{"formula": "Ba3La4O9", "sg": "R3", "case": "interstitial F", "xc": "r2SCAN, against HSE06's band edges", "donor depth below E_c [eV]": 3.23, "depth of the defect's deepest level from the nearer band edge [eV]": 1.15, "acceptor level above the VBM [eV]": 1.15}